Task: estimate the r2SCAN, quasi-harmonic to first order result for MgTi<sub>4</sub>N<sub>5</sub> (Immm, orthorhombic).
Answer: mean linear thermal expansion at 300 K by r2SCAN 7.9 10⁻⁶/K, mean linear thermal expansion from 300 to 1000 K by r2SCAN 9.68 10⁻⁶/K, mean Grüneisen parameter at 300 K by r2SCAN 1.91 and thermal pressure coefficient at 300 K by r2SCAN 6.15 MPa/K

Task: estimate the phonons alone in r2SCAN, at 300 K result for Zr<sub>4</sub>AlN<sub>2</sub> (Cmcm, orthorhombic).
Answer: mean free path of electrons at 300 K in r2SCAN 5.5 nm

Q: What does r2SCAN+rVV10 give for Sc<sub>6</sub>O (P-31m, trigonal)?
A: The width of the hyperbolic range of photon energy is 0.00 eV, the chroma C* is 4, the lightness L* is 78, the redness a* is -4, the yellowness b* is 2 and the least plasma energy over polarisations is 1.53 eV.

Task: estimate the r2SCAN+rVV10 result for AgInGeSe4 (I-4).
Answer: static permittivity 11

Q: What does r2SCAN give for the (0001) surface of CoRu3 (P63/mmc)?
A: The work function is 5.0 eV.

Task: estimate the r2SCAN+rVV10 result for HfOs<sub>2</sub> (I4<sub>1</sub>/amd, tetragonal).
Answer: plasma frequency along a 6.02 eV, plasma frequency along b 6.02 eV, plasma frequency along c 3.63 eV and highest plasma frequency of any direction 6.02 eV

Task: estimate the r2SCAN+rVV10, from the optical spectrum result for Sm<sub>6</sub>BiO<sub>12</sub> (R-3, rhombohedral).
Answer: plasma energy of the free electrons 0.75 eV

Task: estimate the Boltzmann equation in r2SCAN+rVV10 result for Cu2ZnSnTe3Se (Cm).
Answer: share of the lattice thermal conductivity that is tunnelling between modes at 300 K by the Boltzmann equation in r2SCAN 1.22 % and mean width of the phonons, as a share of their frequency, in r2SCAN with dispersion forces at 300 K 1.6 %

Task: estimate the r2SCAN+rVV10 result for Ca<sub>3</sub>Se<sub>2</sub>S (Cc, monoclinic).
Answer: density 2.57 g/cm³, energy above competing phases 352 meV/atom and cohesive energy 4.55 eV/atom

Q: What does AMSET without the carriers' screening of phonons (r2SCAN's bands fitted to HSE06's, with spin-orbit coupling) give for MgSb2Te4 (R-3m)?
A: The mobility of holes at 600 K by AMSET is 104 cm²/(V s), the peak power factor with holes at 600 K by AMSET is 4.0 μW/(cm K²), the Seebeck coefficient with 10¹⁹ holes per cm³ at 600 K by AMSET is 172 μV/K, the peak figure of merit with holes at 600 K for an assumed lattice is 0.20, the mobility of holes at 600 K by AMSET along the second-best axis is 130 cm²/(V s) and the rate at which polar phonons scatter holes in the pure crystal at 600 K is 74.9 per ps.

Task: estimate the phonons at Γ and the response to a field (r2SCAN+rVV10) result for PdSeS (P2<sub>1</sub>2<sub>1</sub>2<sub>1</sub>, orthorhombic).
Answer: static permittivity, as AMSET was given it 14.0 and polar phonon's effective energy 15 meV

Task: estimate the an independent-particle absorption spectrum with spin-orbit coupling (r2SCAN, with HSE06's shift) result for CdSnAsP (I2<sub>1</sub>2<sub>1</sub>2<sub>1</sub>, orthorhombic) (gap: HSE06, wavelength: 589, thickness: 500).
Answer: calculated height of the onset of absorption above the band gap with spin-orbit coupling 0.00 eV, refractive index at 589 nm with spin-orbit coupling 4.09 and birefringence at 589 nm with spin-orbit coupling 0.084